Calculations on the (102) face of LaSiP3 (P2_1/c) (La termination above P) with r²SCAN yield a surface formation energy of 0.82 J/m^2. With HSE, we obtain for a random solid solution of Al0.633B0.367N (P6_3mc) a bandgap calculated with spin–orbit coupling (SOC) of 5.35 eV. With r2SCAN with HSE06 band edges, we obtain for a missing O atom in gallium vanadate (C2/m) (4i site at (0.14, 0, 1.0), under the growth conditions most favorable for the defect) a formation energy in the +2 charge state with the Fermi level at the valence band maximum of -3.50 eV and a formation energy in the +1 charge state with the Fermi level at the valence band maximum of -1.00 eV. With r²SCAN, we obtain for the (210) surface of La2TiO5 (Pnma) (ending in O over 2 O) a mean tensile surface stress (τ_11 + τ_22)/2 of 1.7 N/m.